Calculated properties

* triclinic C11H9Cl2N3O [P-1]: r2SCAN+rVV10 shifted to the HSE06 gap E_onset (direct absorption, α = 1/μm) 4.51 eV, computed absorption onset relative to the band gap 0.10 eV, E_onset (direct absorption, α = 10/μm) 4.71 eV, linear absorption coefficient (direct transitions, 589 nm) 0.00 per μm, η_max of an ideal 0.5 μm thick solar cell (direct transitions only) 0.0 %
* C26H30O10 [P-1]: r2SCAN+rVV10 average net Bader charge per C atom 0.38 e, average net Bader charge per H atom 0.06 e, average net Bader charge per O atom -1.17 e